DFT results

Formula & Symmetry & Case & Method & Result \\
\hline
tetragonal Ba$_{24}$TiSn$_{7}$O$_{40}$ & I-4m2, No. 119 & - & DFT-HSE06 & total magnetic moment per atom 0.00 μB/atom \\
trigonal Ca$_{5}$Ta$_{4}$O$_{15}$ & P-3c1, No. 165 & - & DFT-HSE06 & calculated minimum vertical gap between the valence and conduction bands 5.32 eV; calculated SOC-corrected band gap 5.19 eV \\
monoclinic CsSbCl$_{4}$(010) & P2/c, No. 13 & - & band alignment in G0W0 (on r2SCAN's bands) & ionization energy (G0W0) 8.03 eV; EA (G0W0, most stable surface) 2.53 eV \\
orthorhombic Sr$_{3}$Pd$_{2}$Ga$_{9}$ & Immm, No. 71 & - & r2SCAN+rVV10 & total magnetic moment per atom 0.00 μB/atom \\
orthorhombic Cu$_{3}$PSe$_{4}$ & Pmn2$_{1}$, No. 31 & - & r2SCAN+rVV10 & flatness of the equilibrium crystal shape 1.079; area-weighted mean surface energy from the Wulff construction 0.43 J m⁻² \\
hexagonal HfRuGe & P-62m, No. 189 & - & DFT-r2SCAN & crystallographic density D$_{x}$ 12.04 g/cc; energy above the convex hull of competing phases 20 meV/atom; crystal binding energy relative to isolated atoms 6.31 eV atom⁻¹; DOS at the Fermi level 0.36 per eV per atom \\
monoclinic ordered AgGaSe$_{0.5}$S$_{1.5}$ & C2, No. 5 & Sb$_{S}$ & r2SCAN, against HSE06's band edges & donor level below the CBM 1.53 eV; acceptor energy level E$_{A}$ measured from the top of the valence band 1.42 eV; depth of the defect's deepest level from the nearer band edge 0.61 eV \\
triclinic Zn$_{4}$CrSn$_{3}$P$_{16}$O$_{48}$ & P1, No. 1 & - & DFT-r2SCAN & elastic shear modulus 20 GPa; E-modulus 51 GPa \\